First-principles data

[r2SCAN+rVV10//rev-vdW-DF2] dissociation of adsorbed N2H4 into adsorbed NH2NH and H on NH-precovered Ru(0001) (5.9 NH per nm²), supercell area of 1.02 nm² (remark: the same calculation in rev-vdW-DF2 missed its lab check on clean surfaces' barriers): Ea from the adsorbed reactant = 0.75 eV, Ea of the reverse step, with the products adsorbed apart as the reference = 1.38 eV, change in apparent activation energy relative to the clean surface, both measured from the gas phase = 0.35 eV